DFT results

Within r2SCAN+rVV10//rev-vdW-DF2, (CH3)2NNH2* → CH3N(CH2)NH2* + H* on ethylbenzene-precovered Ru(0001) (1.3 molecules/nm²) (1.59 nm² cell, PhEt: ethylbenzene) (remark: the same calculation in rev-vdW-DF2 missed its lab check on clean surfaces' barriers; any barrier to entering the layer is left out) is found to have a saddle-point energy with respect to the gaseous reactant of -0.93 eV.